Computed values

| Compound | Case | Method | Remark | Intensity-weighted mean harmonic frequency [cm-1] | Harmonic freq. (deuterated, H → D) [cm-1] |
|---|---|---|---|---|---|
| hydroxylated (101) face of α-cristobalite SiO2 with 4.9 OH nm⁻² present as single silanols | band of the Si-O stretch of OH bonded to Si (mixed with the bend of OH bonded to Si; motion of the slab's own bonds; 5 modes per cell) at the reacting site before the step Y-O-H* + HfCl4 → Y-O-HfCl3* + HCl (earlier: YCp3 binds at O-H and loses Cp as CpH, then H2O replaces the grafted group's Cp with OH, releasing CpH (twice)), 1.6 nm² cell | r²SCAN+rVV10 | such values missed their lab check in r2SCAN+rVV10; one OH had gained or lost an atom beforehand, which the equation doesn't show; noisy force constants | 916 | 874 |